Calculated properties

## Np<sub>2</sub>Zn<sub>17</sub> (R-3m, #166)
r2SCAN results
net spin moment: 0.0 μ_B/atom